Computed values

formula & functional & remark & result \\
\hline
Ir(001)/TiO2-terminated BaTiO$_{3}$(001) & r²SCAN+rVV10 with HSE06 band edges & - & electron barrier 0.393 eV \\
P4$_{2}$/mnm RuO$_{2}$(100)/P4$_{2}$/mnm MgTa$_{2}$O$_{6}$(100) interface & r²SCAN+rVV10 with HSE06 band edges & this method failed a lab check: a barrier's change between two metals on one substrate & electron barrier 1.97 eV; hole barrier 2.47 eV \\
Fd$\bar{3}$m LaPt$_{2}$(111)/Fm$\bar{3}$m KBr(100) interface & r²SCAN+rVV10 with HSE06 band edges & this method failed a lab check: a barrier's change between two metals on one substrate & electron barrier 0.984 eV; hole barrier 4.53 eV \\
Fm$\bar{3}$m Au(111)/P6$_{3}$mc PbI$_{2}$(0001) interface & r²SCAN+rVV10 with HSE06 band edges & this method failed a lab check: a barrier's change between two metals on one substrate & electron barrier 0.0708 eV; hole barrier 2.13 eV \\